First-principles data

MoS6Se2W3 in Cm, two-dimensional structure, 2-layer stack by optB88-vdW → calculated band gap E_g 1.14 eV
NbO5Ta in Pmn21 by HSE06 → calculated band gap E_g 3.57 eV
Br2Cs3I2Rb in R-3m by PBEsol0 → calculated band gap E_g 5.52 eV
K2TaNbO6 in P4mm by vdW-DF2 → calculated band gap E_g 1.75 eV [lab value: KTa0.5Nb0.5O3 (alloy): band gap 3.6 eV]